Compound	Case	Theory	Remark	net number of Rh atoms deposited per unit area per cycle at 100 °C [atoms/nm²]	net number of Rh atoms deposited per unit area per cycle at 200 °C [atoms/nm²]
thermal ALD of Rh on Rh(211) from Rh(C2H4)2(acac), then NH3	doses: 10 Pa for 2 s then 100 Pa for 10 s, with 5 s purges, acac: acetylacetonate	a mean-field microkinetic model on optB88-vdW//rev-vdW-DF2 (worse than guessing on published processes)	this model missed its lab check; every site acts as a step edge in the model; the model has no sink for the precursor's carbon, so any that stays limits growth; saturation is unsure, as dense layers rebuild the surface; no growth of Rh, with solid C favoured; that may be false, as this functional puts deposition too far uphill	0.00	0.0057